DFT results

[r²SCAN+rVV10] rhombohedral PbSb₂Te₄ (R3̄m, No. 166): magnetization M = 0.00 μ_B/atom
[r2SCAN] Nd3CdO (Pm-3m): formation energy = -1.41 eV per atom
[r²SCANh] K2NiF4-type Ba₂SnO₄: high-frequency relative permittivity = 3.83, minimum optical phonon frequency at q = 0 = 92 cm^-1, highest zone-centre phonon wavenumber with the longitudinal-optical (LO) correction = 677 cm^-1
[r²SCAN+U] cubic magnesium nickel oxide (Mg₆NiO₈) (Fm3̄m, No. 225), (311) face, no spin (remark: may be polar): surface energy σ = 2.23 J/m²
[r2SCAN] hexagonal SmMn₆Sn₆ intermetallic (P6/mmm, No. 191): elastic shear modulus = 47 GPa, modulus of elasticity in tension = 112 GPa
[r2SCAN] 2H-AuAlO₂: lattice thermal conductivity along the most conductive direction at 300 K (BTE, r2SCAN) = 39.84 W/(m K), increase in κ_L from natural abundance to isotopically pure at 300 K in r2SCAN = 0.1 %
[the Boltzmann equation for a metal (r²SCAN, scaled by Ziman's formula, with PBEsol's spin-orbit correction)] Pa3Al (I4/mmm): phonon-limited resistivity at 77 K from the Ziman formula (r2SCAN, including any spin-orbit correction) = 5.51 μΩ cm
[Boltzmann equation in the hybrid HSE06] NaGe3P3 (Pmc21), temperature: 300: mean phonon thermal conductivity at 300 K from Boltzmann transport with the HSE06 hybrid functional = 3.78 W/(m K), HSE06 Boltzmann-transport lattice thermal conductivity κ_l along the poorest-conducting direction at 300 K = 0.69 W/(m K), highest-to-lowest directional ratio of lattice thermal conductivity κ_l at 300 K obtained by solving the BTE with HSE06 = 12.69, average phonon linewidth as a percentage of frequency at 300 K from a BTE calculation at the HSE06 level = 1.26 %, relative weight of the Wigner coherence term in κ_lat at 300 K (BTE with the HSE06 hybrid functional) = 2.58 %